revPBE run on Ba3SrNb2O9 (P63/mmc), at 4 GPa finished: effective mass of electrons = 1.41 m₀
GLLB-SC run on ordered ZnS₀.₂₅Se₀.₅Te₀.₂₅ (P3m1), +1.6% biaxial strain parallel to (0001) finished: effective mass of electrons = 0.14 m₀
GFN1-xTB (tight binding) run on 10H-silicon carbide (P3m1), under 10 GPa finished: effective mass of electrons = 0.59 m₀; vs experimental value: SiC (α, wurtzite, P63mc) at ambient pressure: electron mass = 0.6 m_e
r2SCAN run on Li2SnCSiO7 (P21/m) finished: effective mass of electrons = 0.61 m₀
r2SCAN run on pyrophanite (manganese titanate) (remark: not the ground state) finished: effective mass of electrons = 2.21 m₀
WC run on ordered GaSe₀.₅S₀.₅, isolated sheet finished: effective mass of electrons = 0.19 m₀
PW91 run on Na₃CuI₄ (P-43m) finished: effective mass of electrons = 0.30 m₀
r2SCAN run on LuInTa2O8 (P2), +3% biaxial strain in the (001) plane finished: effective mass of electrons = 2.02 m₀